Simulation summary

oxygen on a monolayer of Re on Re on Nb(110) at -4.3% strain
functional: r2SCAN (our DFT code, free layers: 2, layers: 4, spin orbit: False)
energy of adsorption of oxygen at 1/4 ML surface coverage: -4.19 eV
differential adsorption energy of oxygen on going from 1/4 to 1/2 monolayer: -3.72 eV

C for Si in plane 1 (site 1, with 1 Ti, 1 Ge and 3 Si as neighbours) at a contact of amorphous Ti0.50(Si,Ge)0.50 on Si0.5Ge0.5, sample 17
functional: r2SCAN meta-GGA
volume change on adding the dopant: -16.4 Å³
residual energy after dopant removal: 0.00046 eV
absolute residual volume change after dopant removal: 0.35 Å³

CF2 leaving (H3C)(H3SiO)2Si-CF3
functional: MP2 (Psi4)
reaction barrier height ΔE‡: 1.516 eV
ΔE: 0.685 eV

O–Si(IV)–O jump of hydrogen in model E of the interface between Si(111) and SiO2 (around site 1, Si–O–Si angles of 121° and 128°) at a strain of +4.0%
functional: PET-MAD (a learned potential)
formation energy (reference: atom in c-Si): 0.0291 eV
hopping barrier: 0.995 eV

+2%-strained Co(1 ML)/Ni(111) surface with adsorbed oxygen
functional: r2SCAN (our DFT code)
energy of adsorption of oxygen at 1/4 ML surface coverage: -2.85 eV
differential adsorption energy of oxygen on going from 1/4 to 1/2 monolayer: -1.93 eV
E_ads(O) from 1/2 to 1 ML: -1.36 eV
wavenumber of the perpendicular mode of adsorbed O at 1/4 ML: 487 cm-1

oxygen on a monolayer of Ni on Fe(110)
functional: PET-MAD (a learned potential)
energy of adsorption of oxygen at 1/4 ML surface coverage: -3.44 eV
differential adsorption energy of oxygen on going from 1/4 to 1/2 monolayer: -2.21 eV
E_ads(O) from 1/2 to 1 ML: -0.619 eV
wavenumber of the perpendicular mode of adsorbed O at 1/4 ML: 439 cm-1

Mo Σ3(111) GB with interstitial O at site 1
functional: r2SCAN (our DFT code, on a learned potential's structure)
area-specific resistance: 0.9059 fΩ m²

a (10-11) grain boundary in Ru with C in hole 1
functional: r2SCAN (CP2K, on a learned potential's structure)
area-specific resistance: 0.6277 fΩ m²

C diffusion hop along the S_O–Si⁴⁺–O path in Si(001)/SiO2 interface model B (around site 13, ∠Si–O–Si = 138° and 131°) at a strain of -3.0%
functional: r2SCAN (CP2K, on a learned potential's structure)
formation energy (reference: atom in c-Si): 3.55 eV
reaction energy of the hop: 1.37 eV

boron diffusion jump along Si⁰–Si¹⁺–O in SiO2/Si(001) interface model B (entry 66, d(Si–Si) = 2.44 Å, ∠Si–O–Si = 167°) for charge q = +1
functional: HSE06 hybrid DFT
ΔEf referenced to the atom in the Si crystal and the host at the same charge q: 1.14 eV
reaction energy of the hop: -1.68 eV
hopping barrier: 1.01 eV

Σ11(113) grain boundary in Ir with substitutional Cl at the loose site in a 2-fold supercell
functional: PET-MAD (a learned potential)
energy of segregation per defect: -0.644 eV
grain boundary excess energy: 0.0315 J/m2
GB excess volume: 0.844 Å

O hopping along Si⁰-Si²⁺-NH(for O) at a Si(001)/SiO2 interface, model B (entry 10: Si-Si 2.33 Å, Si-O-Si 137°) at +2.0% strain with charge +1
functional: PET-MAD (a learned potential)
ΔEf referenced to the atom in the Si crystal and the host at the same charge q: -1.06 eV
reaction energy of the hop: 4.10 eV

Mg migration via O-Si⁴⁺-O in amorphous SiO2 (model E, around site 50, Si-O-Si angles 125° and 131°)
functional: HSE06 (VASP, on a learned potential's structure)
formation energy (reference: atom in c-Si): 0.304 eV
hopping barrier: 0.535 eV

oxygen on a +3% strained osmium (0001) surface with a layer of iridium just beneath the top atomic layer
functional: the mean of r2SCAN and BEEF-vdW
energy of adsorption of oxygen at 1/4 ML surface coverage: -2.90 eV
differential adsorption energy of oxygen on going from 1/4 to 1/2 monolayer: -2.35 eV
E_ads(O) from 1/2 to 1 ML: -1.74 eV
adsorbate-induced work function change at 1/4 ML: -0.01 eV
wavenumber of the perpendicular mode of adsorbed O at 1/4 ML: 467 cm-1
energy to exchange the top two layers with adsorbed oxygen: 0.029 eV atom⁻¹

In for Si in plane 3 (site 1, with 4 Si as neighbours) at a contact of amorphous Ti0.33Si0.67 on Si, sample 2
functional: HSE06 + spin-orbit coupling
segregation energy ΔE_seg vs. bulk: -0.511 eV
electron Schottky barrier shift ΔφBn: 0.316 eV

As substituting for Ge in plane 2 (site 2, 4 Ge neighbors) at the a-Ti0.50Ge0.50/Ge interface, sample 1
functional: r2SCAN (our DFT code, unrelaxed)
segregation energy ΔE_seg vs. bulk: -0.4 eV
electron Schottky barrier shift ΔφBn: -0.347 eV